DFT results

Q: What does PBEsol give for the band of the symmetric C-H stretch of CH2 bonded to C and Si (one mode per cell) at the reacting site after the step N-H* + Si(nPr)Cl3 → N-Si(nPr)Cl2* + HCl on β-Si3N4(0001) with 6.0 NH2 and 6.0 NH per nm² (1.5 nm² cell) (remark: not checked against measurements; the product may have lower forms)?
A: The per-cell infrared absorption intensity for light polarized normal to the surface is 0.0 km/mol.